First-principles data

Crystal	Symmetry	System	Theory	Remark	Result
Mn substituting for Al at the Σ3 (112)[1-10] symmetric tilt grain boundary in NiAl with the CsCl structure	-	area per solute atom of 0.80 nm²	r2SCAN meta-GGA	not checked against measurements	effect of solute on work of separation, per solute atom, Rice-Wang (positive = cohesion-enhancing, negative = embrittling), ground-state solute site on either fracture surface 0.02 eV; change in work of separation per unit area (solute at its most stable site on either fracture surface) 0.00 J/m2; ΔE_seg,surf vs substitutional site in bulk NiAl, most stable site on either fracture surface, negative if bound -0.14 eV
interface of fcc Ir and C2/m CuAl with Ir(111) ∥ CuAl(010)	-	lower crystal first, 21:2 ratio of surface cells, max. strain 1.6%, 3° between close-packed directions of adjacent crystals	r2SCAN + Landauer transport	this method missed its lab check on sharp joins of pure metals; an idealized interface	specific resistance (resistance × area) 1.38 fΩ m²; electron reflection coefficient R (mean), bottom Ir side incidence 78.4 %; average electron reflection probability on incidence from the upper CuAl 35.1 %; Landauer conductance divided by cross-sectional area 0.4099 ×10¹⁵ S/m²
clean Mo(110) single-crystal surface	-	ordered monolayer of the phosphonic acid C4H11O3P (R-PO(OH)2 → RPO3H* + ½ H2, R = butyl), areal density 4.77 nm⁻², 1-molecule supercell	rev-vdW-DF2	this kind of calculation missed its lab check; such tilts were far too large	chain tilt θt away from the perpendicular to the surface 41 degrees
HfZrO4 (hafnium zirconate)	No. 65	substitutional carbon impurity at the zirconium site	r2SCAN with HSE06 band edges	the host's gap may be too narrow; the carriers probably lie mostly on the host's atoms	(0/2−) level relative to the valence band maximum 4.31 eV; (0/2−) level's depth below the conduction band minimum 0.99 eV
Al/F co-doped SrTiO3 perovskite (1 Al replacing Ti and 1 F replacing O per 4 f.u.)	-	lowest-energy config. found, stress = 0, SG P4, pseudocubic a ≤ b ≤ c	r2SCAN+rVV10	not checked against measurements; the cell is polar, so this may be a frozen ferroelectric's response; omits the quantum motion that keeps real SrTiO3 non-polar; includes local shifts around the defects	formal-charge ionic polarization 10.0 μC/cm²
isolated neutral Se–W atom pair	-	lowest state found, head-on (180° c.m. scattering), c.m. energies	scalar-relativistic PBE0	not checked against measurements; lacks spin-orbit coupling, which matters here	internuclear separation at closest approach for E = 1 eV 1.778 angstrom; internuclear separation at closest approach for E = 3 eV 1.720 angstrom; internuclear separation at closest approach for E = 10 eV 1.593 angstrom; internuclear separation at closest approach for E = 30 eV 1.407 angstrom; internuclear separation at closest approach for E = 100 eV 1.150 angstrom; internuclear separation at closest approach for E = 300 eV 0.908 angstrom
amorphous InGaZnO_x (In/Ga/Zn molar ratio 4/1/1)	-	O atom (bonded to 4 In; 2.91 Å from the defect) at interstitial H (charge -1; as a hydroxyl; nearest metals Zn at 2.2 Å, In at 2.4 Å, In at 2.6 Å, Ga at 2.7 Å and Zn at 3.2 Å)	r2SCAN meta-GGA	not checked against measurements; a learned potential made the glass; the structure isn't a minimum in HSE06; metals trap two of the electrons, and in HSE06 such forms are almost never as stable as charge +1; includes a lasting rearrangement of the glass; without the cell's charged background, about 0.2 eV higher per unit of positive charge; with the core hole its sign may differ	initial-state chemical shift of the O 1s binding energy from its mean in the defect-free film 0.03 eV; initial-state contribution to the O 1s binding energy shift, referenced to the same atom with no defect present 0.61 eV
(-211) TB in monoclinic ZrO2	-	-	r2SCAN meta-GGA	a lower structure may exist	nearest-neighbour O–O distance 2.45 angstrom; minimum O-Zr distance 1.96 angstrom; nearest-neighbour Zr–Zr distance 3.27 angstrom
bixbyite diindium trioxide	-	substitutional calcium impurity at the indium site, charge 0, spin 1/2, on the In site with 6 O at a mean 2.18 Å, about C1 symmetry, nucleus: In with 5 O at 2.08 to 2.21 Å, 2.53 Å from the atom with the most spin	PBEsol on HSE06 geometries	a lower, rearranged state exists	quadrupolar coupling constant CQ of ¹¹⁵In 95.7 MHz; local spin population from Voronoi analysis -0.002 electrons
Ti2GaC MAX phase	P63/mmc	r2SCAN structure	PBEsol + Boltzmann transport with a constant relaxation time	the same calculation in r2SCAN missed its lab check on Hall coefficients for a constant mean free path; the mean Hall coefficient's sign depends on the scattering that is assumed; so anisotropic that a polycrystal's value can lie far from the mean	295 K ordinary Hall coeff. (low field, B along a, − for electrons, + for holes) -2.63 ×10⁻¹⁰ m³/C; ordinary Hall resistivity per unit field ρH/B at 295 K for weak B along c (negative for electron-like conduction) 1.11 ×10⁻¹⁰ m³/C; orientationally averaged weak-field ordinary Hall coefficient at 295 K -1.39 ×10⁻¹⁰ m³/C
breaking of the Ge–H bond in Ge(OH)3-H by aqueous OH⁻	-	3 extra explicit H2O, [etchant] = 1 M, associative pathway	ωB97M-V/SMD//B3LYP-D4	this method missed its lab check; ωB97M-V's barriers for Ge and SiGe are far above those from measured etch rates	maximum Gibbs energy rise from the reactants or any minimum to a later transition state at 25 °C 93.1 kJ mol⁻¹; log10 of the Eyring rate constant per bond (s⁻¹) at 25 °C and 1 M etchant -3.5; common logarithm of the per-bond second-order rate constant k2 in L mol⁻¹ s⁻¹ (Eyring theory, 25 °C, infinite dilution) -3.5
(2×1)-reconstructed Si(100) surface with each dimer atom capped by a single H	-	etch step (*Si)2(*SiH)Si(OH) + H2O(g) + NH3(g) → (*Si)(*SiH)Si(OH)2 + *SiH + NH3(g) (H2O breaking the Si-Si back bond, with NH3 as the proton's relay), A_cell = 1.18 nm²	rev-vdW-DF2//r2SCAN+rVV10	not checked against measurements	pre-reaction coadsorption energy of the two molecules (negative values indicate binding) -1.04 eV; net energy change from isolated reactants to isolated products -0.32 eV; ΔE (separated reactants → adsorbed products) -0.86 eV; desorption energy E_des of the volatile product 0.54 eV
gas-phase dissociative ionization e⁻ + Hacac → acac + H⁺ + 2 e⁻	-	parent molecule: acetylacetone (enol), acac: the neutral radical of the acetylacetonato ligand	PBE0-D3(BJ)//ωB97X-D3(BJ)	-	reaction threshold energy from thermochemistry at 0 K 17.63 eV
gaseous Hf(NH2)3(NMe2)	-	name: triamido(dimethylamido)hafnium	r2SCAN-D4//ωB97X-D3(BJ)	not checked against measurements	vertical IP 7.58 eV; first adiabatic ionization energy 6.93 eV
the reaction Ru(C2H5)Cp(CO)2* + O* → Ru(cyclo[CCHCHCHCH])(C2H5)(CO)2* + OH* on Ru(0001)	-	-	r2SCAN+rVV10//rev-vdW-DF2	this method puts whole depositions too far uphill; a ligand is bound by another atom than usual	surface reaction energy ΔE, each adsorbate in its own cell -0.94 eV
a-Al2O3 (7.2 OH/nm²)	-	inhibitor layer of aniline (bound by aniline + OH* → C6H6N* + H2O), in-plane cell area 1.11 nm²	optB88-vdW//r2SCAN+rVV10	r2SCAN+rVV10 missed its lab check on layers' densities and losses; one patch of a glass that a learned potential made; the full layer is unfavourable at 200 °C and 100 Pa; the slab has a lower form	maximum coverage before sites run out or added molecules gain over 0.6 eV less than the first 4.5 molecules per nm²